PET-MAD-S 1.6 (machine-learned potential) run on Zn₅IrPd₁₀ [Immm] finished: elastic Debye temperature = 276.8 K
DFT-HSE06 run on Mg2Ge2PSbAs2 [C2] finished: elastic Debye temperature = 298.9 K
DFT-PBEsol run on Zr₂Ru₃PdSi₃ [Amm2] finished: elastic Debye temperature = 413.4 K
EAM (force field) run on Fe₆Co₆NiPt [Amm2] finished: elastic Debye temperature = 314.5 K
DFT-PBEsol run on Lu₂AuCu [Pmc2₁] finished: elastic Debye temperature = 188.8 K
DFT-r2SCAN run on CuNiCo6Al4 [I4/mmm] (remark: doubtful) finished: elastic Debye temperature = 529.6 K
DFT-PBEsol run on Ti₂MoAu [P4/mmm] finished: elastic Debye temperature = 290.3 K
DFT-PBEsol run on TiTaPtAl₃ [Amm2] finished: elastic Debye temperature = 382.2 K
DFT-r2SCAN run on Ba₄Mg₄SiGe₃ [Pm] finished: elastic Debye temperature = 238.4 K
DFT-PBEsol run on Zr₃W₃N₄ [C2] finished: elastic Debye temperature = 475.7 K
DFT-PBEsol run on Pb₄SnTe₅ [Immm] finished: elastic Debye temperature = 193.0 K
DFT-PBEsol run on HfSnO₄ [Cmmm] finished: elastic Debye temperature = 494.7 K
PET-MAD-S 1.6 (machine-learned potential) run on Sr₂SnTe₃ [C2/c] finished: elastic Debye temperature = 203.8 K
DFT-PBEsol run on Ti₅In₆ [Immm] finished: elastic Debye temperature = 293.0 K
PET-OMAD-S (machine-learned potential) run on GaSi₃C₃N [Pm] finished: elastic Debye temperature = 936.2 K
DFT-PBEsol run on Pt₂Cu₅ [C2/c] finished: elastic Debye temperature = 299.0 K
DFT-PBEsol run on Mg5S3Te2 [Immm] finished: elastic Debye temperature = 399.6 K
DFT-PBEsol run on Ca₃Au₄Ge₂ [C2/m] finished: elastic Debye temperature = 215.8 K
DFT-PBEsol run on MgCoAs [Pnma] finished: elastic Debye temperature = 399.0 K
MACE-MPA-0 (machine-learned potential) run on ZnAs₄ [P2₁/c] finished: elastic Debye temperature = 233.1 K
DFT-PBEsol run on Ir2CoGe4 [C2/m] finished: elastic Debye temperature = 288.6 K
vdW-DF-cx run on LiBaBi [P63/mmc] finished: elastic Debye temperature = 203.4 K
DFT-r2SCAN run on Mg₄HgSeTe₄ [Imm2] finished: elastic Debye temperature = 183.7 K
DFT-PBEsol run on LiTiFePt [F-43m] finished: elastic Debye temperature = 333.8 K